Simulation summary

When KLi2BiCl6 (space group R-3, #148) is calculated with r²SCAN shifted to the HSE06 gap + spin-orbit coupling, the ordinary refractive index at 589 nm is 1.90 and the c-axis refractive index at 589 nm is 1.83.
We ran r²SCAN shifted to the HSE06 gap on Ti2Pd2GaSb (space group I-42d, #122) and found that its ordinary refractive index at 589 nm is 4.96 and its c-axis refractive index at 589 nm is 4.99.
In the lab, MnMoO4 (C2/m) shows a refractive index of 2.11 (mean index, strongly birefringent). We ran r²SCAN+U shifted to the HSE06 gap on wolframite-type MnMoO4 and found that its refractive index along the b axis at 589 nm is 2.51, its refractive index at 589 nm at 22° to the c axis is 2.75 and its refractive index n at 23° from [100] (λ = 589 nm) is 2.88.
We ran r²SCAN+rVV10 shifted to the HSE06 gap on AuSbO4 (space group Cmmm, #65) and found that its refractive index for 589 nm light polarised parallel to the a-axis is 2.27, its refractive index along the b axis at 589 nm is 1.93 and its c-axis refractive index at 589 nm is 2.42.
We ran r²SCAN+rVV10 shifted to the HSE06 gap on AlPSe (space group C2/m, #12) and found that its refractive index n at 5° from [100] (λ = 589 nm) is 2.52, its refractive index at 589 nm nearly normal to the ab plane is 2.68 and its refractive index along the b axis at 589 nm is 2.90.
When Na2LiIrH6 (space group P-3m1, #164) is calculated with r²SCAN shifted to the HSE06 gap + spin-orbit coupling, the ordinary refractive index at 589 nm is 1.78 and the c-axis refractive index at 589 nm is 1.82.
When C4H14Cl2NO8Sm (space group P21) is calculated with r²SCAN+rVV10 shifted to the HSE06 gap, the refractive index along the b axis at 589 nm is 1.60, the refractive index n at 12° from [100] (λ = 589 nm) is 1.61 and the refractive index at 589 nm at 10° to the c axis is 1.65.
When Cs3ClF6 (space group Immm, #71) is calculated with r²SCAN shifted to the HSE06 gap, the refractive index for 589 nm light polarised parallel to the a-axis is 1.46, the refractive index along the b axis at 589 nm is 1.66 and the c-axis refractive index at 589 nm is 1.66.
We ran r²SCAN+rVV10 shifted to the HSE06 gap on K3PmEr2Te6 (space group C2/m, #12) and found that its index of refraction at 589 nm for light polarized perpendicular to the ab-plane is 2.57, its refractive index along the b axis at 589 nm is 2.89 and its refractive index for 589 nm light polarised parallel to the a-axis is 2.89.
We ran r²SCAN shifted to the HSE06 gap on Li2Cu3SbO8 (space group R-3, #148) and found that its ordinary refractive index at 589 nm is 2.75 and its c-axis refractive index at 589 nm is 3.00.
When K3TlLa2O6 (space group C2/m, #12) is calculated with r²SCAN shifted to the HSE06 gap, the index of refraction at 589 nm for light polarized perpendicular to the ab-plane is 1.91, the refractive index along the b axis at 589 nm is 2.05 and the refractive index for 589 nm light polarised parallel to the a-axis is 2.05.
When Bi3ZrNbO9 (space group P21) is calculated with r²SCAN shifted to the HSE06 gap + spin-orbit coupling, the refractive index at 589 nm nearly normal to the ab plane is 2.39, the refractive index along the b axis at 589 nm is 2.42 and the refractive index n at 3° from [100] (λ = 589 nm) is 2.45.
When C2H3CdCl2N3S (space group P21/c, #14) is calculated with r²SCAN+rVV10 shifted to the HSE06 gap, the refractive index n at 16° from [100] (λ = 589 nm) is 1.72, the refractive index at 589 nm at 42° to the c axis is 1.93 and the refractive index along the b axis at 589 nm is 1.96.
When LiGaW2O8 (space group P2/c, #13) is calculated with r²SCAN shifted to the HSE06 gap, the refractive index along the b axis at 589 nm is 2.16, the refractive index n at 10° from [100] (λ = 589 nm) is 2.21 and the refractive index at 589 nm nearly normal to the ab plane is 2.26.
We ran r²SCAN+rVV10 shifted to the HSE06 gap on Tl3ZnBr5 (space group I4/mcm, #140) and found that its ordinary refractive index at 589 nm is 2.30 and its c-axis refractive index at 589 nm is 2.25.
We ran r²SCAN+rVV10 shifted to the HSE06 gap on SrCa2Se3 (space group Immm, #71) and found that its refractive index for 589 nm light polarised parallel to the a-axis is 2.33, its refractive index along the b axis at 589 nm is 2.32 and its c-axis refractive index at 589 nm is 2.33.